DFT results

Q: What does r²SCAN give for an O atom (bonded to 4 In; 3.58 Å from the defect) at an O vacancy (charge +2; the missing O was bonded to 2 In and 1 Ga; nearest metals In at 2.3 Å, Ga at 2.3 Å, In at 2.4 Å, Ga at 3.2 Å and In at 3.4 Å) in amorphous In-Ga oxide (In:Ga = 3:1) (remark: such values missed their lab check; a learned potential made the glass; includes a lasting rearrangement of the glass; the sign means little, as η is near 1)?
A: The ¹⁷O C_Q is 1.97 MHz and the asymmetry ηQ of the quadrupole coupling tensor is 0.98.

Task: estimate the r²SCAN result for a single interstitial La atom in a-Y2O3 (EF = Eg/2 above the VBM) (remark: not checked against measurements; a learned potential made the glass).
Answer: thermodynamically stable charge state 3 e

Task: estimate the r²SCAN+rVV10 result for the GaAs(110)-supported Fe_6 cluster (bare support) (most stable flat-lying geometry) (remark: the flat form may be barely stable, or a saddle; its magnetic state differs between methods; the flat form isn't level).
Answer: shortest Fe-Fe internuclear distance in the cluster 2.28 angstrom, shortest distance to a surface As atom 2.47 angstrom, Σq_Bader over the cluster atoms 1.61 e, net Hirshfeld spin moment of the cluster 19.2 μ_B and binding energy of the cluster to the surface, relative to the free cluster in the same frozen geometry (positive if bound) 8.31 eV

Task: estimate the HSE result for Si on C's site near the interface of nitrided SiO2 on 4H-SiC(11-20) (3.8 Å into the 4H-SiC from interface 2, at a site bonded to 4 Si) (remark: one site in one model).
Answer: net spin magnetic moment in charge state +1 1 μ_B, nearest-neighbour distance of the Si atom (Si–Si), q = +1 2.169 angstrom, IAO partial charge on Si (charge state +1) -0.10 e and maximum on-site spin moment from Hirshfeld partitioning, on Si, charge state +1 0.25 μ_B

Task: estimate the ωB97M-V//ωB97X-D3(BJ) result for the gas-phase ion-pair formation e⁻ + GaMe3(thf) → GaMe2(thf)⁺ + CH3⁻ + e⁻ (thf: tetrahydrofuran) (remark: not checked against measurements).
Answer: reaction threshold energy from thermochemistry at 0 K 7.93 eV

Task: estimate the r²SCAN+rVV10 result for a C atom (in C6O5W; bonded to O and W, and to N of the surface) of reacted W(CO)6 (split into C6O5W (on Ga and N) and O (on Ga)) on clean GaN(10-10) surface (areal coverage of 1.01 per square nanometer) (remark: other products may be lower).
Answer: r(C-O) 1.27 angstrom, r(C-W) 2.24 angstrom, adsorbate–surface C–N bond length 1.41 angstrom and z − z(top heavy atom of the adsorbate-free surface) 1.3 angstrom

Q: What does HISS give for As on Si's site next to C on O's site in α-quartz SiO2 (space group P3221) (net spin 0 μB at charge -1 and 1 μB at charge -2, in a metastable form at charge -1) (remark: it has rearranged away from the named sites; one charge is never the lowest (negative U); the pair isn't bound at some charges; from an extrapolated curve; such values missed their lab check)?
A: The ΔE_rel at q = -2, initial geometry q = -1 is 3.08 eV and the Huang–Rhys factor in charge state -2, starting from the geometry of charge state -1 is 94.

Q: What does r²SCAN with semicore states give for an O atom (bonded to 1 In and 2 Ga at 1.82 to 2.10 Å) in amorphous indium-gallium oxide (1:2 In:Ga) (quenched, defect-free, sample ID 5) (remark: such values missed their lab check; a learned potential made the glass)?
A: The ¹⁷O C_Q is 6.14 MHz.

Q: What does r²SCAN give for Si on P's site at the Al core of the 30° Shockley partial in AlP (space group F-43m) (Burgers vector 1/6⟨112⟩, line along ⟨110⟩, glide plane (111), core structure: glide set, with its core atoms paired along the line, one defect per 15.5 Å of line) (remark: this method missed its lab check in Si; includes the potential of a charged line, which depends on the cell)?
A: The binding energy to the dislocation (positive = attractive) at a Fermi level 1.04 eV above the VBM is 0.89 eV and the binding energy to the dislocation (positive = attractive) at a Fermi level 1.85 eV above the VBM is 0.18 eV.

Task: estimate the HISS result for an O vacancy near the interface of Al2O3 on As-terminated GaAs(001) (2.2 Å into the amorphous Al2O3 from interface 1, the upper As-terminated (001) face of GaAs against Al2O3, at a site bonded to 4 Al) (remark: one site in one model; a nearby site is lower; a lower state of another sort isn't counted; includes a wider rearrangement of the stack; not converged with the cell's size; a lower structure may be missing; the same calculation in HSE06 missed its lab check).
Answer: energy of the +2/0 transition level relative to the valence-band edge of GaAs 0.41 eV

Task: estimate the DD-PBE0 on HSE06 geometries result for a sulfur substitutional on oxygen in hexagonal germanium dioxide (charge +1, spin 1/2, about C1 symmetry, nucleus: S with 2 Ge at 2.26 to 2.28 Å, part of the defect and with the most spin) (remark: a lower, rearranged state exists; the isotropic part lacks core polarization).
Answer: A_iso(³³S) 24.1 MHz and uniaxial hyperfine constant (A∥ − a)/2 of sulfur-33 84.9 MHz

Task: estimate the rev-vdW-DF2 result for an ordered monolayer of the thiol C10H5F17S (R-SH → RS* + H*, R = 1H,1H,2H,2H-perfluorodecyl, H* on a surface anion) on bare tetragonal SrTiO3(001), TiO2-ended (surface density 2.2 molecules per nm², 2 in each cell) (remark: this kind of calculation missed its lab check; such tilts were far too large).
Answer: mean chain tilt from the substrate normal 54 °